compound & symmetry & system & functional & result \\
\hline
BaCuYSe3 & P2_1/m, No. 11 & on the lattice of BaCuBiSe3 & HSE06 & calculated band gap Eg 1.6 eV \\
ordered AlAs0.25Sb0.75 & Pmm2, No. 25 & - & HSE06 & calculated band gap Eg 1.4 eV \\
V2CPb & P6_3/mmc, No. 194 & - & HISS & lowest optical phonon frequency at Γ (imaginary shown as negative) 46.89 cm-1 \\
FeB-type HfSi & Pnma & - & PBEsol & DOS within ~0.4 eV of EF 0.275 states/eV per atom \\
LaTiBiO6 & P312, No. 149 & - & WC & calculated band gap Eg 1.7 eV \\
Cs4AuBr3 & Cmmm, No. 65 & - & HSE06 & lowest optical phonon frequency at Γ (imaginary shown as negative) 23.17 cm-1 \\
PtNiGeSi & Pmm2, No. 25 & - & SevenNet-0 (machine-learned potential) & volume per atom 14 Å^3/atom \\
Sr2LuPO6 & Fm-3m, No. 225 & started as R-3 & PBEsol & calculated band gap Eg 4.9 eV \\